Simulation summary

Within DFT-PBEsol, trigonal SrPb2Te3 [P-3m1, No. 164] is found to have an electron effective mass of 0.16 electron masses.

Within DFT-PBEsol, triclinic ZnCd3Hg2S6 [P1, No. 1] is found to have an electron effective mass of 0.08 electron masses.

Within DFT (r2SCAN), orthorhombic Cs2CuNbS4 [Fddd, No. 70] is found to have an electron effective mass of 2.38 electron masses.

A sheet of SnZnSSe [R3m] (2 layers) was studied in rSCAN, where its electron effective mass equals 0.52 electron masses.

Within HISS, a nanosheet of trigonal diarsenic triselenide (As2Se3) [P-3m1, No. 164] (layer count 2) is found to have an electron effective mass of 0.11 electron masses.

Within DFT-PBEsol, monoclinic AuGaGeSe4 [C2, No. 5] is found to have an electron effective mass of 0.08 electron masses.

Within DFT (r2SCAN), rhombohedral Cu3AgAl4O8 [R-3m, No. 166] is found to have an electron effective mass of 0.67 electron masses.

orthorhombic AgInTeS [I212121, No. 24] was studied in DFT (r2SCAN), where its electron effective mass equals 0.09 electron masses.

LaAlNb2O8 [P2] was studied in SCAN (remark: doubtful), where its electron effective mass equals 3.97 electron masses.

Within DFT (r2SCAN), HgZn2Te3 [Imm2] is found to have an electron effective mass of 0.07 electron masses.

Within TASK, monoclinic Hf2Zr3Se10 [C2/m, No. 12] (remark: doubtful) is found to have an electron effective mass of 0.56 electron masses.

monoclinic Ga6PAs5 [C2, No. 5] was studied in PBEsol+D3(BJ), where its electron effective mass equals 0.04 electron masses.

Within HISS, Mo3S2Se4 [Cm] (remark: doubtful) is found to have an electron effective mass of 0.58 electron masses.

Within WC, tetragonal Ag2BiSbF8 [I4/mmm, No. 139] is found to have an electron effective mass of 0.47 electron masses.

orthorhombic Ge2Sn2Se3Te [Amm2, No. 38] was studied in DFT (r2SCAN), where its electron effective mass equals 0.23 electron masses.

monoclinic calcium pyroselenite (CaSe2O5) [C2/c, No. 15] was studied in DFT-PBEsol, where its electron effective mass equals 1.87 electron masses.

trigonal Ca2SCl2 [P-3m1, No. 164] was studied in r²SCAN+D3(BJ), where its electron effective mass equals 0.66 electron masses.

Within DFT (r2SCAN), monoclinic Cu3AgZn2Si2S8 [C2, No. 5] is found to have an electron effective mass of 0.24 electron masses.

BaPbHfZrO6 [Cm] was studied in DFT (r2SCAN), where its electron effective mass equals 0.45 electron masses.

monoclinic Co4P4Te3Se [Pc, No. 7] was studied in DFT (r2SCAN), where its electron effective mass equals 1.29 electron masses.

Within DFT (r2SCAN), orthorhombic Ba2HgAsP [Cmc21, No. 36] is found to have an electron effective mass of 0.17 electron masses.

Fr5Cl2I3 [C2/m] was studied in DFT-PBEsol, where its electron effective mass equals 0.31 electron masses.

Within DFT-PBEsol, monoclinic NaGeF2Br [P21/m, No. 11] (remark: doubtful: it relaxed to a cell whose proportions differ from the given one's by over 8%) is found to have an electron effective mass of 0.87 electron masses.

trigonal CsRb2Na15As6 [P31m, No. 157] was studied in DFT (r2SCAN) (remark: doubtful: the gap is so narrow that the bands may be inverted), where its electron effective mass equals 0.09 electron masses.